Calculated properties

(0001)-oriented wurtzite-type AlN between Zr(0001) electrodes at zero bias, 8 cation planes thick, hcp Zr strained to fit the film, single domain, at the interface that the polarization points away from by r²SCAN+rVV10 (remark: not checked against measurements; an electrode reconstructed; an interface reacted) -> number of contacts per unit area between film N and electrode Zr atoms 72.1 per nm², shortest distance from a film nitrogen atom to an electrode zirconium atom 2.23 Å, mean contact distance between the film's nitrogen and the electrode's zirconium atoms 2.24 Å, number of contacts per unit area between film Al and electrode Zr atoms 36.0 per nm², shortest distance from a film aluminum atom to an electrode zirconium atom 2.88 Å, mean contact distance between the film's aluminum and the electrode's zirconium atoms 2.89 Å
a shorted capacitor of wurtzite Al0.75Sc0.25N (0001) between Zr-ended ZrN(111) electrodes, 8 cation planes thick, ordered alloy with zigzag chains of the rarer cation, rock-salt ZrN strained to fit the film, abrupt single-domain model, at the interface that the polarization points away from by r²SCAN+rVV10 (remark: not checked against measurements) -> number of contacts per unit area between film N and electrode Zr atoms 33.4 per nm², shortest distance from a film nitrogen atom to an electrode zirconium atom 2.38 Å, mean contact distance between the film's nitrogen and the electrode's zirconium atoms 2.49 Å, number of contacts per unit area between film Al and electrode Zr atoms 25.1 per nm², shortest distance from a film aluminum atom to an electrode zirconium atom 2.96 Å, mean contact distance between the film's aluminum and the electrode's zirconium atoms 2.97 Å